formula	symmetry	case	theory	remark	electron affinity [eV]	lab value
rhombohedral YNaS2	#166	(11-20) slab, 7.9 Å thick film	DFT (PBEsol)	-	2.64	-
ZnO	-	(10-10) slab, 11.2 Å thick film	DFT (PBEsol)	-	4.98	electron affinity 4.6 eV (single crystal, (10-10) face, sputtered and annealed, extrapolated to time zero after annealing, ARUPS)
Cd2HgF6	Immm	(100) surface, 3.8 Å film	DFT (PBEsol)	-	5.36	-
ordered In0.5Ga0.5Te0.5Se0.5	-	2D form	DFT (PBE)	doubtful	4.15	-
GeBiSbTe4	-	2D form	DFT (PBE)	-	4.22	-
Ga2PSb	R3m	(11-20) surface, 8.3 Å film	r2SCAN+D3(BJ)-ATM	-	3.93	-
rhombohedral ordered Sc0.75In0.25N	#166	(11-20) slab, 6.4 Å thick film	DFT (PBE)	-	2.71	-
zinc-blende GaN	F-43m	(110) surface, 9.5 Å film	DFT (r2SCAN)	-	3.98	GaN (P63mc): electron affinity 4.1 eV
4H-PbI2	-	2D form, layer count 2	r2SCAN+rVV10	-	3.72	-
P2Se3	P21/c	sheet, 3 layers	PBE+D3(BJ)	-	3.72	-
rutile-type ZrO2	-	(001) slab, 8.1 Å thick film	DFT (PBEsol)	-	2.17	ZrO2 (phase not stated): electron affinity 2.07 eV
ordered GeAs0.5P0.5	-	Si at the As position (site 3 of 3) in a sheet, x_Si = 11.1%	DFT (PBE)	doubtful	4.97	-
rhombohedral ordered ZnS0.5Se0.5	#160	(11-20) slab, 5.8 Å thick film	DFT (PBEsol)	-	3.71	-
GaTeCl	Pnnm	sheet, 1 layer	PBE+D3(BJ)	-	4.19	-
monoclinic ordered Hf0.5Ti0.5Se2	#7	(010) slab, 12.9 Å thick film	DFT (PBEsol)	-	5.19	-
orthorhombic AlGaInSb3	#44	(100) slab, 11.1 Å thick film	PBE+D3	-	4.06	-
trigonal InAlCO	#156	(11-20) slab, 3.5 Å thick film	DFT (PBEsol)	-	4.24	-
TiCl3	-	Sn at the Ti position in a sheet, x_Sn = 12.5%	DFT (PBE)	-	5.30	-
InGaAlAs3	P3m1	(11-20) surface, 4.1 Å film	DFT (PBEsol)	-	3.71	-
wurtzite CdSe	#186	(11-20) slab, 4.3 Å thick film	DFT (r2SCAN)	-	3.63	CdSe (P63mc): electron affinity 4.95 eV (approximate value)
tetragonal CaSrPBr	#123	(110) slab, 6.1 Å thick film	hybrid DFT (HSE06)	-	2.19	-
monoclinic ordered GeS0.5Se0.5	#11	2D form, layer count 4	DFT-LDA	-	3.91	-
trigonal Al3Ga3As2PSb3	#157	(10-10) slab, 12.5 Å thick film	DFT (PBE)	-	4.06	-
CrO2	-	(001) surface slab, film thickness ~7 Å	r2SCAN+rVV10	-	6.33	-